DFT results

r²SCAN run on a-InGaZnO4 (cooling rate 270 K/ps), In atom (bonded to 5 O; to 6 O without the defect; 3.95 Å from the defect) at an O vacancy holding two H (charge +2; as one H on metal and a hydroxyl; the missing O was bonded to 1 In, 1 Ga and 2 Zn; nearest metals Ga at 1.8 Å, Zn at 2.1 Å, In at 2.3 Å, Zn at 2.5 Å and Zn at 3.3 Å) (remark: such values missed their lab check, which had only other elements; a learned potential made the glass) finished: ¹¹⁵In quadrupolar coupling constant C_Q = -314 MHz, EFG asymmetry parameter η = 0.49